Calculated properties

crystal  space group  case  method  remark  ¹³C isotropic hyperfine parameter a_iso [MHz]  dipolar ¹³C hyperfine coupling constant T (A∥ = a_iso + 2T) [MHz]
4H-SiC  P63mc  interstitial Si, 4H polytype, charge +3, spin 1/2, about C3v symmetry, nucleus: C with 4 Si at 1.82 to 1.90 Å, 4.1 Å from the atom with the most spin, mean of 3 alike  r²SCAN on HSE06 geometries  this charge is never the stable one; in a test radical the isotropic part was over 25% off the all-electron value  26.7  2.39